First-principles data

| Compound | Case | Method | Quadrupole coupling eQVzz/h of ¹⁷O [MHz] | Net spin on the atom (in its Voronoi cell) [electrons] |
|---|---|---|---|---|
| monoclinic HfO2 | complex of Hf-site Si and Hf-site Zr, charge -1, spin 1/2, about C1 symmetry, nucleus: O with 1 Si at 1.70 Å, 1 Hf at 2.12 Å and 1 Zr at 2.14 Å, 1.7 Å from the atom with the most spin | r2SCAN on HSE06 geometries | 2.27 | 0.043 |